Calculated properties

Formula; Symmetry; Case; Theory; Remark; Isotropic ¹⁷O hyperfine coupling a [MHz]; Axial ¹⁷O hyperfine coupling b (A∥ = a + 2b) [MHz]
α-Al2O3; R-3c; Hf on Al's site next to a vacancy of Al, charge +2, spin 2, about C1 symmetry, nucleus: O with 3 Al at 1.88 to 1.97 Å, with the most spin; r2SCAN on HSE06 geometries; "the ground state is unsure; in a test radical the isotropic part was over 25% off the all-electron value"; -24.4; -28.5